Q: What does DFT (LDA) give for N substituting for O (site 2 of 3) in Ti8CO4 in P-4m2 (1 in 8)?
A: The density of states N(E) averaged over approximately E_F ± 0.4 eV is 0.677 states/eV per atom.

Task: estimate the r²SCAN+D3(BJ) result for Ba3Zn4Si4 in Immm.
Answer: density of states N(E) averaged over approximately E_F ± 0.4 eV 0.288 states/eV per atom